First-principles data

| Compound | Space group | Case | Method | Direction-averaged surface stress (tensile positive) [N/m] |
|---|---|---|---|---|
| Pb2O3 | P21/c | (10-1) surface, ending in O over O and O | DFT-r2SCAN | -0.3 |
| intermetallic CaMg4Ag | Pmma | (100) face, outermost layer half a plane of Mg, subsurface Mg and CaMgAg | DFT-r2SCAN | 0.3 |
| MgCd3Se4 (magnesium cadmium selenide) | P-43m | (100) face, outermost layer half a plane of Cd, subsurface 2 Se | r2SCAN+rVV10 | 0.0 |
| intermetallic WAl5 | P6322 | (11-20) face, outermost layer 3 Al, subsurface W2Al4 | DFT-r2SCAN | 1.3 |
| CaV3O8 | C2/m | (101) surface, ending in O over O and 2 O | r2SCAN+U | 1.9 |
| L12-ordered CrPt3 | - | (111) face, outermost layer CrPt3, subsurface CrPt3 | DFT-r2SCAN | 3.2 |
| F2 La2 O1 Se1 | R-3m | (0001) face, outermost layer F, subsurface F and La | DFT-r2SCAN | 2.3 |
| δ-Ni2Si | - | (001) face, outermost layer Ni, subsurface Si | DFT-r2SCAN | 4.3 |
| Co2Ni3Cu | P4/mmm | (100) surface, ending in half a plane of Ni over Co2Cu | DFT-r2SCAN | 1.5 |
| SrRu2Ge2 | I4/mmm | (001) surface, ending in half a plane of Sr over Ge | DFT-r2SCAN | 1.0 |
| intermetallic Y5Ir3 | P63/mcm | (0001) face, outermost layer half a plane of Y, subsurface Y3Ir3 | DFT-r2SCAN | 1.0 |
| KNbPdTe3 | P21/m | (10-1) surface, ending in PdTe over Te | r2SCAN+rVV10 | -0.2 |